Computed values

Q: What does B2GP-PLYP-D3(BJ)//ωB97X-D3(BJ) give for the gas-phase dissociation GaCl2(StBu) → GaCl(StBu) + Cl (remark: not checked against measurements)?
A: The BDE(0 K) is 4.19 eV.

Q: What does ωB97M-V//ωB97X-D3(BJ) give for the gas-phase dissociation ZnEt2(NCMe) → ZnEt(NCMe) + C2H5 (NCMe: acetonitrile) (remark: not checked against measurements)?
A: The BDE(0 K) is 2.93 eV.

Task: estimate the PBE0-D3(BJ)//ωB97X-D3(BJ) result for bond scission in a free Ni(O2CH)2 molecule to form Ni(O2CH) and O2CH (remark: not checked against measurements; a ground state's spin is unsure).
Answer: BDE(0 K) 4.09 eV

Q: What does B2GP-PLYP-D3(BJ)//ωB97X-D3(BJ) give for bond scission in a free Cr(PF3)3 molecule to form Cr(PF3)2 and PF3 (remark: not checked against measurements; a ground state's spin is unsure; spin-contaminated)?
A: The BDE(0 K) is 1.22 eV.

Task: estimate the B2GP-PLYP-D3(BJ)//ωB97X-D3(BJ) result for the gas-phase dissociation c-C3F6O → C2F3O (SMILES F[C]1OC1(F)F) + CF3 (parent molecule: hexafluoropropylene oxide) (remark: not checked against measurements).
Answer: BDE(0 K) 4.08 eV

Task: estimate the PBE0-D3(BJ)//ωB97X-D3(BJ) result for the gas-phase dissociation AsCl2(OEt) → AsCl2 + OEt (remark: not checked against measurements; a structure keeps a stray imaginary mode).
Answer: BDE(0 K) 2.99 eV

Q: What does r2SCAN-D4//ωB97X-D3(BJ) give for the gas-phase dissociation AsH(NH2) → As(NH2) + H (remark: not checked against measurements; a ground state's spin is unsure)?
A: The BDE(0 K) is 2.88 eV.

Q: What does CCSD(T)//ωB97X-D3(BJ) give for the gas-phase bond fission of SnFBr yielding SnBr + F (remark: not checked against measurements)?
A: The BDE(0 K) is 5.06 eV.

Task: estimate the B2GP-PLYP-D3(BJ)//ωB97X-D3(BJ) result for the gas-phase dissociation Ni(CO)3(NCMe) → Ni(CO)3 + MeCN (NCMe: acetonitrile) (remark: not checked against measurements).
Answer: BDE(0 K) 1.14 eV

Q: What does PBE0-D3(BJ)//ωB97X-D3(BJ) give for the gas-phase dissociation HNEt2 → NEt2 + H (parent molecule: diethylamine) (remark: not checked against measurements)?
A: The BDE(0 K) is 3.78 eV.

Q: What does r2SCAN-D4//ωB97X-D3(BJ) give for the gas-phase dissociation GeH3(tBu) → GeH3 + tBu (remark: not checked against measurements)?
A: The BDE(0 K) is 2.63 eV.

Task: estimate the B2GP-PLYP-D3(BJ)//ωB97X-D3(BJ) result for the gas-phase bond fission of CH2NH2 yielding NH2CH + H (parent molecule: aminomethyl radical) (remark: not checked against measurements).
Answer: BDE(0 K) 3.14 eV